First-principles data

crystal & symmetry & functional & result \\
\hline
YAlS3 & Pnma & r2SCAN & mean Bader atomic volume of yttrium 14.2 Å3; mean Bader atomic volume of aluminum 4.7 Å3; mean Bader atomic volume of sulfur 25.8 Å3 \\
C10H14Cl2CoN2O2 & P-1 & r2SCAN+rVV10 & mean Bader atomic volume of nitrogen 12.5 Å3; mean Bader atomic volume of hydrogen 4.8 Å3; mean Bader atomic volume of cobalt 9.8 Å3; mean Bader atomic volume of carbon 10.1 Å3; mean Bader atomic volume of oxygen 16.6 Å3; mean Bader atomic volume of chlorine 31.0 Å3 \\
CaZn17Zr & R3m & r2SCAN & mean Bader atomic volume of calcium 13.5 Å3; mean Bader atomic volume of zirconium 17.1 Å3; mean Bader atomic volume of zinc 15.2 Å3 \\
diyttrium carbide & P63/mmc & r2SCAN & mean Bader atomic volume of yttrium 23.6 Å3; mean Bader atomic volume of carbon 21.2 Å3 \\
LaPSi & Cmcm & r2SCAN & mean Bader atomic volume of lanthanum 22.0 Å3; mean Bader atomic volume of silicon 18.6 Å3; mean Bader atomic volume of phosphorus 29.1 Å3 \\
FeRh2IrO8 & Cmmm & r2SCAN+U & mean Bader atomic volume of iron 7.4 Å3; mean Bader atomic volume of rhodium 10.8 Å3; mean Bader atomic volume of iridium 11.3 Å3; mean Bader atomic volume of oxygen 10.7 Å3 \\
AuCa4Cu & C2/c & r2SCAN & mean Bader atomic volume of calcium 19.1 Å3; mean Bader atomic volume of copper 44.9 Å3; mean Bader atomic volume of gold 56.4 Å3 \\
C14H15N3O5S2 & P1 & r2SCAN+rVV10 & mean Bader atomic volume of carbon 10.6 Å3; mean Bader atomic volume of hydrogen 5.3 Å3; mean Bader atomic volume of oxygen 17.0 Å3; mean Bader atomic volume of nitrogen 13.4 Å3; mean Bader atomic volume of sulfur 15.4 Å3 \\